[DFT-PBEsol] SnGe3O8 (space group C2/m): electron effective mass = 0.21 electron masses
[DFT-r2SCAN] In3GaSe3S, two-dimensional crystal, biaxial strain ε_∥ = -1.5%: electron effective mass = 0.25 electron masses
[PBE+U] SnGeO4 (space group F-43m): electron effective mass = 0.27 electron masses
[DFT-PBEsol] Ba2TiSnO6 (space group Amm2), +2.4% uniaxial strain along [100], other dimensions held: electron effective mass = 0.37 electron masses
[DFT-PBEsol] TiOF2 (space group P4/mmm), at 3 GPa (remark: doubtful): electron effective mass = 1.24 electron masses
[DFT-PBEsol] BaAl2ZrO6 (space group R32), at 3 GPa: electron effective mass = 1.27 electron masses
[DFT-PBEsol] HgBe3S2Se2 (space group P3m1): electron effective mass = 0.26 electron masses
[DFT-PBE] Mg2ZnO3 (space group C2/m), (001)-plane biaxial strain: -1.5%: electron effective mass = 0.30 electron masses
[DFT-r2SCAN] Hf2N2O (space group Cmcm), on the lattice of Ti2N2O (remark: doubtful): electron effective mass = 0.26 electron masses
[PW91] LuSbO4 (space group P21212) (remark: doubtful: it relaxed to a cell whose proportions differ from the given one's by over 8%): electron effective mass = 0.34 electron masses
[GLLB-SC] TlAlH4 (space group I4/mcm), (001)-plane biaxial strain: +1.5%: electron effective mass = 0.31 electron masses
[DFT-PBEsol] Lu2GaScS6 (space group P-6m2): electron effective mass = 0.35 electron masses